First-principles data

ordered Sn$_{1.5}$Ge$_{1.5}$N$_4$ (space group P$\bar{6}$) / PBE (remark: doubtful) / hole mass (harmonic mean over directions): 1.903 m_e
SrCaZr2O6 (space group Imm2) / LDA (remark: doubtful) / hole mass (harmonic mean over directions): 0.835 m_e
alpha-V2O5 (space group Pmmn), -0.5% biaxial strain in the (100) plane / PBEsol / hole mass (harmonic mean over directions): 2.797 m_e / energy relative to the unstrained cell: 0.313 meV/atom / mean in-plane stress, positive in tension: -0.589 GPa
Y$_2$In$_3$BN$_6$ (space group Cm) / LDA / hole mass (harmonic mean over directions): 1.163 m_e
WMoS2Se2 (space group P3m1) / GFN1-xTB (tight binding) / hole mass (harmonic mean over directions): 0.697 m_e
ordered W$_{0.5}$Mo$_{0.5}$Se$_{1.75}$Te$_{0.25}$ (space group P3m1) / WC / hole mass (harmonic mean over directions): 1.212 m_e
half-Heusler ZrPtSn / PBE / hole mass (harmonic mean over directions): 0.452 m_e
ordered Cd$_{0.2}$Hg$_{0.2}$Zn$_{0.6}$Te (space group Cm) / GLLB-SC / hole mass (harmonic mean over directions): 0.172 m_e
ordered PbZr$_{0.5}$Ti$_{0.5}$O$_3$ (space group Imm2), [001]–[010] shear strain: +1.5% / PBEsol / hole mass (harmonic mean over directions): 0.540 m_e / energy relative to the unstrained cell: -0.084 meV/atom / shear stress: 0.416 GPa
BaNCTeCl (space group P2$_1$/m) / PBE (remark: doubtful) / hole mass (harmonic mean over directions): 1.708 m_e
RbCuTiN$_2$ (space group P$\bar{4}$m2) / PBE / hole mass (harmonic mean over directions): 1.465 m_e
zincblende CdS, pressurized to 4 GPa / r2SCAN / hole mass (harmonic mean over directions): 0.332 m_e; vs measured: CdS (wurtzite, P63mc) at ambient pressure: hole mass = 0.8 m_e
nordenskiöldine (CaB$_2$SnO$_6$), pressurized to 6 GPa / PBEsol / hole mass (harmonic mean over directions): 2.337 m_e
AlVC$_2$ (space group R3m) / AM05 / hole mass (harmonic mean over directions): 1.256 m_e
ferroelectric orthorhombic ZrO$_2$, biaxial ε$_∥$ = -0.5%, (001) plane / PBE / hole mass (harmonic mean over directions): 1.905 m_e / energy relative to the unstrained cell: 0.711 meV/atom / mean in-plane stress, positive in tension: -1.965 GPa
Ga$_2$ScIn$_3$N$_6$ (space group C2) / PBEsol / hole mass (harmonic mean over directions): 0.610 m_e